First-principles data

* SrBaSb2As2 in Pm, no. 6, 121Sb Mössbauer spectrum: r2SCAN+rVV10 mean isomer shift δ with respect to InSb -1.24 mm/s
* Ba2Pd4GeSb3 in P-4m2, 121Sb Mössbauer spectrum: r²SCAN mean isomer shift δ with respect to InSb 0.73 mm/s
* MnMg5Sb4 in P3m1, no. 156, 121Sb Mössbauer spectrum: r2SCAN+rVV10 mean isomer shift δ with respect to InSb 1.31 mm/s
* Ag2LaSb2 in Cmcm, no. 63, 121Sb Mössbauer spectrum: r2SCAN+rVV10 mean isomer shift δ with respect to InSb -0.19 mm/s
* Y4GeSb2As in P2/m, no. 10, 121Sb Mössbauer spectrum: r2SCAN+rVV10 mean isomer shift δ with respect to InSb 1.15 mm/s
* SrSb in P-62m, no. 189, 121Sb Mössbauer spectrum: r2SCAN+rVV10 mean isomer shift δ with respect to InSb 0.54 mm/s
* Sc3BiSb2 in C2/c, 121Sb Mössbauer spectrum: r2SCAN+rVV10 mean isomer shift δ with respect to InSb 1.33 mm/s
* MnU3Sb5 in P63/mcm, no. 193, 121Sb Mössbauer spectrum: r²SCAN mean isomer shift δ with respect to InSb 0.45 mm/s
* SnSbP in Cm, no. 8, 121Sb Mössbauer spectrum: r2SCAN+rVV10 mean isomer shift δ with respect to InSb -2.27 mm/s
* Rh2TaScSb2 in Pmn21, no. 31, 121Sb Mössbauer spectrum: r²SCAN mean isomer shift δ with respect to InSb 2.55 mm/s
* AgSb3S5 in C2/m, no. 12, 121Sb Mössbauer spectrum: r²SCAN mean isomer shift δ with respect to InSb -7.37 mm/s
* LaCaBaSbO6 in P-1, no. 2, 121Sb Mössbauer spectrum: r²SCAN mean isomer shift δ with respect to InSb 7.99 mm/s